Calculated properties

DFT (PBEsol) predicts that La1 O6 Y3 [No. 146] (+2.4% biaxial strain in the (0001) plane, other dimensions held) (remark: doubtful) has a hole mass (harmonic mean over directions) of 1.964 m_e. MACE-MPA-0 (machine-learned potential) predicts that Al2 As3 In3 P2 [No. 160] has a volume of 25.8 Å³/atom. DFT-LDA predicts that Mo1 S1 Se1 Te2 V1 [No. 156] (at 1.5 GPa) has a net moment of 0.10 μB/atom. MACE-MPA-0 (machine-learned potential) predicts that Nb1 O4 Ti1 [No. 119] (+1.5% uniaxial strain along [100]) has a volume of 12.5 Å³/atom.